Simulation summary

## a Ge vacancy near the interface of SiO2 on Ge(001), 0.8 Å into the Ge from interface 1, at a site bonded to 2 Ge + 2 O
r2SCAN meta-GGA results
remark: one site in one model; one charge is only metastable; a nearby site is lower; a lower state of another sort isn't counted; includes a wider rearrangement of the stack; the carrier is trapped on other atoms nearby; not converged with the cell's size; the same calculation in HSE06 missed its lab check
(-1/-2) charge transition level above the Ge VBM: 0.34 eV

## MoF<sub>5</sub>* → MoF<sub>4</sub>* + F* on tetragonal MoSi<sub>2</sub>(112), Si-terminated, 3.2 N(CH<sub>3</sub>)<sub>2</sub> nm⁻² precoverage, 1.24 nm² surface supercell
rev-vdW-DF2 results
remark: this method missed its lab check on clean surfaces' barriers; an adsorbed state may be short-lived; it may split as it lands; no saddle, as the path falls straight to the products; further bonds break past the saddle
peak energy of the proposed reaction pathway with respect to the adsorbed reactant: 0.18 eV

## a-InGaO (In:Ga = 1:2), In atom (bonded to 6 O at 2.01 to 2.59 Å), non-defective cell, melt-quench realization 3
LAK on r2SCAN geometries results
remark: such values missed their lab check, which had only other elements; a learned potential made the glass; the sign means little, as η is near 1
¹¹⁵In quadrupolar coupling constant C_Q: -231 MHz

## a-InGaO (In:Ga = 1:1), O atom (neighbours Ga at 1.87 Å (which has 5 O), In at 2.13 Å (6 O), In at 2.20 Å (6 O), In at 2.31 Å (6 O)), non-defective cell, melt-quench realization 7
LAK ΔSCF on r2SCAN geometries results
remark: not checked against measurements; a learned potential made the glass
O 1s binding energy relative to the average for oxygen in the defect-free film: -0.13 eV

## hexagonal BN, N<sub>B</sub>-Al<sub>B</sub>, q=+1, S=1/2, approx. C1, expt. lattice
r2SCAN on HSE06 geometries results
total net spin on aluminum atoms: 0.01 electrons
total net spin on boron atoms: 0.10 electrons
total net spin on nitrogen atoms: 0.88 electrons

## reaction Al(C2H5)2(Cp)* → Al(C2H5)(Cp)* + C2H5* on Al/Cu-terminated η2-CuAl(001) (axes b < c < a)
rev-vdW-DF2 results
Al-C bond length in the transition state (breaking bond): 2.73 Å
magnitude of the imaginary vibrational wavenumber at the saddle point, slab kept rigid: 40 cm^-1
net atomic Bader charges summed over the adsorbate in the transition state: -0.47 e
ZPE correction to the forward barrier: 0.02 eV

## dissociation of adsorbed CH<sub>3</sub>CH<sub>2</sub>I into adsorbed C<sub>2</sub>H<sub>5</sub> and I on C<sub>6</sub>H<sub>6</sub>-precovered Mo(110) (1.7 C<sub>6</sub>H<sub>6</sub> per nm²), 1.75 nm² surface supercell
r2SCAN+rVV10//rev-vdW-DF2 results
remark: not checked against measurements
reaction energy with each species adsorbed separately: -2.30 eV

## monoclinic HfO2 [P21/c], Mg on Hf's site next to Si on Hf's site, charge -1, spin 1/2, about C1 symmetry, nucleus: Hf with 7 O at 2.00 to 2.26 Å, 2.2 Å from the atom with the most spin
PBEsol on HSE06 geometries results
remark: this charge is never the stable one; the isotropic part lacks core polarization
Hf-177 isotropic HFCC: -15.7 MHz
¹⁷⁷Hf dipolar HFC A<sub>dip</sub> (A∥ = A<sub>iso</sub> + 2A_dip): -0.48 MHz

## hexacoordinate site on the (01-12) face of GaF<sub>3</sub>, reaction Ga(C2H5)* + F* + C2H6(g) → Ga(C2H5)2* + HF(g) at a top Ga atom (originally bonded to 6 F), surface unit cell of 2.01 nm²
ωB97M-V//r2SCAN+rVV10 results
remark: not checked against measurements; a state may be metastable
reaction energy for uptake of the ligand: 2.62 eV

## gaseous AlCl2(NH3), name: amminedichloroaluminium
binary-encounter-Bethe (BEB) theory on G0W0 levels//ωB97X-D3(BJ) results
remark: not checked against measurements
incident electron energy at maximum ionization cross section: 64 eV

## GaP (F-43m) with a substitutional tin concentration of 1.5×10²¹ cm⁻³ (6.25% of the gallium sublattice), non-SOC calculation, ordered array of neutral impurities, host at its undoped r2SCAN lattice constants
HSE06 on r2SCAN geometries results
remark: this method missed its lab check; the sampled k-points may miss some valleys
Fermi level relative to the valence band maximum: 2.480 eV
electron conductivity effective mass: 0.411 mₑ
unscreened free-carrier plasma energy: 2.27 eV

## bare RuAl(110), ordered monolayer of the alkyne C6H10 (R-C≡CH → RCC* + ½ H2, R = butyl)
optB88-vdW on rev-vdW-DF2 geometries results
remark: this kind of calculation missed its lab check; r2SCAN+rVV10's magnetism here may be an artefact
packing density with the lowest energy per molecule among 3.19, 3.99 and 5.32: 3.99 molecules/nm²

## polar orthorhombic (Pca21) ZrO2 with Zn on 3.12% of the cation sites and compensating vacancies on 1.56% of the O sites, (111) film at +2% biaxial strain, one quasi-random Zr31ZnO63 cell, uniform polarization reversal with oxygen crossing the cation planes, through Pbcm
r2SCAN+rVV10 results
remark: not checked against measurements
ferroelectric switching energy barrier: 139.2 meV per formula unit
energy offset of the reversed-polarization state from the starting state, without dopant migration: -1.7 meV per formula unit
ferroelectric polarization P<sub>s</sub> along c, half of the total reversal 2P_s: 70.3 μC cm⁻²
projection of the spontaneous electric polarisation onto the film normal: 40.0 μC cm⁻²

## a-GaZnO (Ga:Zn = 1:1), O atom (neighbours Zn at 1.94 Å (which has 4 O), Zn at 2.03 Å (4 O), Zn at 2.03 Å (4 O), Zn at 2.06 Å (3 O); 2.98 Å from the defect) at interstitial H (charge -1; as H on metal; nearest metals Zn at 1.7 Å, Zn at 1.8 Å, Zn at 2.3 Å, Zn at 2.4 Å and Zn at 2.7 Å)
HSE06 on r2SCAN geometries results
remark: such values missed their lab check; a learned potential made the glass; usually not the lowest form at this charge; includes a lasting rearrangement of the glass
¹⁷O quadrupolar coupling constant C_Q: -2.87 MHz
quadrupolar asymmetry: 0.64

## GaAs [F-43m], Ni on Ga's site at the Ga core of the 30° Shockley partial, Burgers vector 1/6⟨112⟩, line along ⟨110⟩, glide plane (111), core structure: glide set, with its core atoms paired along the line, one defect per 16.0 Å of line
HSE06 on r2SCAN geometries results
remark: not checked against measurements
lowest-formation-energy charge state in the dislocation core, E<sub>F</sub> at midgap: 0.00 e
lowest-formation-energy charge state in the bulk crystal, E<sub>F</sub> at midgap: -1 e
Fermi level above the bulk VBM at which the defect at the core changes between charge states 0 and -1: 1.03 eV
charge transition level ε(0/-1) in the bulk, relative to the VBM: 0.11 eV
charge transition level ε(-1/-2) in the bulk, relative to the VBM: 1.26 eV

## a-GaZnO (Ga:Zn = 1:2), Zn atom (bonded to 4 O; 3.76 Å from the defect) at an O vacancy with one H 2.6 Å away (charge -1; as H on metal; the missing O was bonded to 4 Zn; the metals nearest to the vacant site are Zn at 1.5 Å, Zn at 1.6 Å, Zn at 1.8 Å, Zn at 2.1 Å and Zn at 3.5 Å)
HSE06 on r2SCAN geometries results
remark: such values missed their lab check; a learned potential made the glass; metals trap two of the electrons, and in HSE06 such forms are almost never as stable as charge +1
⁶⁷Zn NMR quadrupolar coupling parameter C_Q: 16.8 MHz

## bare Ir(111) slab, adsorbed product of the step C5H5* → C5H4* + H* (earlier: Cp is adsorbed alone), θ = 0.98 nm⁻²
r2SCAN on r2SCAN+rVV10 geometries results
remark: the product may have lower forms
work function after adsorption: 4.61 eV

## amorphous Ga-Zn oxide (Ga:Zn = 1:5), O atom (neighbours Zn at 1.87 Å (which has 4 O), Zn at 1.92 Å (5 O), Zn at 1.92 Å (4 O), Zn at 2.08 Å (5 O)), defect-free, quenched sample 4, 1 eV broadening, energy scale calibrated to ZnO's measured peak
LAK with a full core hole on r2SCAN geometries results
remark: such values missed their lab check; a learned potential made the glass
O K-edge absorption onset at a cross section of 0.25 Mb: 532.12 eV
intensity-weighted mean energy of the O K-edge absorption (528–548 eV): 538.84 eV
energy position of peak 1 of 4 in the O K-edge X-ray absorption near-edge structure: 534.8 eV
O K-edge absorption peak energy (2nd of 4 peaks): 536.9 eV
O K-edge absorption peak energy (3rd of 4 peaks): 541.3 eV
O K-edge NEXAFS peak position (4th of 4): 544.0 eV

## one Ar atom on free-standing monolayer 1H-WSe2 with two Se vacancies, one in each face and as close as they can be, in its physisorption well
HSE06-D3(BJ) on r2SCAN+rVV10 geometries results
calculated band gap at Γ for a periodic sheet of 79 atoms: 1.68 eV

## clean TiC(100) surface with an adsorbed Pd_4 cluster, not reacted with the substrate
RPBE results
remark: the same calculation in r2SCAN+rVV10 missed its lab check
ΔE(upright or heaped − flat-lying): 0.91 eV

## sphalerite-structure AlN:(Ga,Lu) with 4.17 at.% Ga and 4.17 at.% Lu relative to all cations, 0 GPa, Al<sub>44</sub>Ga<sub>2</sub>Lu<sub>2</sub>N<sub>48</sub> quasirandom supercell, single configuration
r2SCAN meta-GGA results
remark: not checked against measurements
relative energy with respect to the wurtzite phase: 50.9 meV per formula unit

## a free-standing (001) film of 3 cation layers cut from polar orthorhombic (Pca21) Hf0.5Zr0.5O2, polar axis c, Hf and Zr in alternate planes, with 1 × (F⁻ added on the positive face and O replaced by F on the negative face) per 26 Å² cell
HSE06 on r2SCAN+rVV10 geometries results
remark: not checked against measurements; the bare film is only metastable
E(modified film + released H<sub>2</sub>O) − E(bare film + consumed HF), per pair of charges added to the faces: -3.870 eV
IP − IP_bare (each from the bulk valence band edge and averaged over both faces): -0.03 eV

## β-Si<sub>3</sub>N<sub>4</sub>, C<sub>N</sub>-C<sub>N</sub>, lowest-energy configuration for each charge state
HSE06 hybrid DFT results
remark: not checked against measurements
lowest eigenvalue of the elastic dipole tensor in charge state 0 (positive for lattice expansion): -9.1 eV
middle principal value of the elastic dipole tensor P<sub>ij</sub> at q = 0 (positive = expands the crystal): 13.5 eV
largest principal value of the elastic dipole tensor in charge state 0 (positive for lattice expansion): 13.5 eV

## reaction Si(CH<sub>2</sub>SiH<sub>3</sub>)(OH)<sub>2</sub>-NHSiH<sub>3</sub> + HF + H<sub>3</sub>PO<sub>4</sub> (aq, Si-N cleavage, SiCN cluster model), 3 extra explicit H2O, [preassociated etchant] = 1 M, associative mechanism
ωB97M-V/C-PCM//B3LYP-D4 results
remark: this method missed its lab check
Gibbs free energy of the reactant complex relative to the separated reactants at 25 °C: 32.7 kJ/mol
ΔG‡(TS1) vs. separated reactants (Si–F formation + H transfer, 25 °C): 52.9 kJ/mol
Gibbs free energy change for forming the intermediate adduct from the separated reactants at 25 °C: -0.2 kJ/mol
free energy of the second transition state (Si–N bond breaking) relative to the isolated reactants at 25 °C: 2.1 kJ/mol
relative Gibbs energy of the post-reaction complex (25 °C, separated reactants as zero): -52.1 kJ/mol